We ran GGA-PBEsol on polar orthorhombic (Pca21) Hf0.5Zr0.5O2 ((001) film at +2% biaxial strain, one quasi-random Hf16Zr16O64 cell, uniform polarization reversal through the tetragonal structure) (remark: not checked against measurements; the tetragonal structure is no minimum here, so the path may pass by others) and found that its ferroelectric switching barrier is 60.6 meV per formula unit and its Ps = ΔP/2 along the c axis is 46.9 μC/cm2.
We ran LDA on polar o-ZrO₂ co-doped on the cation sublattice with Y (12.5%) and Ta (12.5%) (0 GPa, one Zr₂₄Y₄Ta₄O₆₄ quasirandom supercell, lowest of the unconstrained ferroelectric switching paths found, 32 formula units) (remark: not checked against measurements) and found that its ferroelectric switching barrier is 20.1 meV per formula unit.
We ran r2SCAN+rVV10 on hexagonal wurtzite Al₀.₇₅Sc₀.₂₅N having Zn on 18.8% of its cation sites and compensating vacancies on 6.25% of its N sites (0 GPa, one Al₂₇Sc₁₂Zn₉N₄₅ quasirandom supercell, lowest of the unconstrained ferroelectric switching paths found, 48 formula units) (remark: not checked against measurements) and found that its ferroelectric switching barrier is 45.6 meV per formula unit.
We ran GGA-PBEsol on Mg-Ta co-doped wurtzite AlN with 25% Mg and 12.5% Ta on the cation sites ((0001)-oriented film at -2% epitaxial strain, biaxial, one Al₃₀Mg₁₂Ta₆N₄₈ special quasirandom structure, uniform switching through the hexagonal layered (h-BN-type) phase) (remark: not checked against measurements) and found that its ferroelectric switching barrier is 339.7 meV per formula unit, its energy difference between the reversed and initial states at fixed dopant positions is -0.5 meV per formula unit and its Ps = ΔP/2 along the c axis is 132.2 μC/cm2.